First-principles data

Compound & Symmetry & Case & observed & Theory & Remark & Result \\
\hline
AlIn7Ga4Te2Se10 & - & sheet & - & HSE & doubtful & electron affinity (EA) 3.9 eV \\
ordered Ta0.5Nb0.5P & No. 44 & substitutional W impurity at the Ta site, 1 in every 9 substituted & - & GGA-PBEsol & - & energy of substitution 0.9 eV \\
Cu4KAs2 & No. 166 & substitutional Si impurity at the As site, 1 in every 8 substituted & - & GGA-PBE & - & density of states N(E) averaged over approximately E_F ± 0.4 eV 0.302 states/eV per atom \\
NbTaLi2O6 & No. 146 & - & - & GGA-PBE & doubtful: it includes the strain energy of another functional's geometry & ΔE_f -2.6 eV atom⁻¹ \\
Al & - & (111) surface, 4.7-Å-thick slab & Al (Fm-3m): mean surface energy = 0.98 J/m² & r²SCAN & - & specific surface energy 0.9 J/m^2 \\
CaSrGe & No. 62 & (001) surface, 13.8-Å-thick slab & - & GGA-PBE & - & average nearest-neighbour interatomic distance 3.088 Å; slab thickness d between the centres of the outermost atoms 12.35 Å; minimum nearest-neighbour distance 3.001 Å \\
Zn5MgS6 & No. 156 & substitutional Ga impurity at the Zn site (site 4 of 5), Ga doping level: 6.67% & - & GGA-PBEsol & - & lattice constant a 3.829 Å; lattice constant c 18.85 Å; mean dopant-site bond length (CN = 4) 2.453 Å; ΔV/V (per-atom volumes) 1.316 % \\
In3Ga2P3As2 & Cm & neutral In vacancy (next to 4 P), 30-atom cell & - & HSE & doubtful: the step to a band edge, which was taken from another method's bands, may not hold here & calculated E_LUMO − E_HOMO 0.000 eV \\
SrZrO3 & Pnma & (001) surface, 5.8 Å film & - & GGA-PBEsol & - & specific surface energy 1.1 J/m^2 \\
AlCoW & No. 151 & (0001) surface, 8.5-Å-thick slab & - & r²SCAN & - & density of states N(E) averaged over approximately E_F ± 0.2 eV 0.612 states/eV per atom \\
L12 InAg3 & - & (111) surface, 7.2-Å-thick slab & - & PET-OMat-S (machine-learned potential) & - & specific surface energy 0.6 J/m^2 \\
NiAs-type CrSb & P63/mmc & - & ordered moment = 2.7 μB (hexagonal, for Cr, neutron diffraction) & LDA & - & density of states N(E) averaged over approximately E_F ± 0.4 eV 0.568 states/eV per atom; spin polarization ratio near the Fermi energy 39.24 %; highest spin magnetic moment among all atomic sites 3.199 μ_B \\